| Crystal | Symmetry | System | Theory | Near-Fermi-level density of states (DOS, window half-width ≈ 0.2 eV) [states/eV per atom] |
|---|---|---|---|---|
| AgCu₂Sn | P2₁/m | - | PBE+D3(BJ) | 0.255 |
| PbScY | I4/mmm | (100) surface plane, film thickness 9.0 Å | rev-vdW-DF2 | 1.510 |
| MoSi₄W | C2/m | (100) surface plane, film thickness 7.8 Å | RPBE | 0.510 |
| InN₂Sc | - | (110)-cut slab, thickness ≈ 9 Å, indexed as {100} in the underlying cubic cell, Ga substituted for the outermost Sc | DFT-PBE | 0.066 |
| Cu₂HfP₂ | P3̄m1 | (0001) surface plane, film thickness 12.1 Å | DFT-PBE | 0.166 |
| rocksalt NTh | - | (001) surface plane, film thickness 12.8 Å | DFT (r2SCAN) | 0.449 |
| Pt₂STe | P2₁/m | (010) surface plane, film thickness 5.7 Å | DFT-PBEsol | 0.665 |
| Cu₂Ge₂La | I4/mmm | (100) surface plane, film thickness 6.3 Å | DFT-PBE | 0.547 |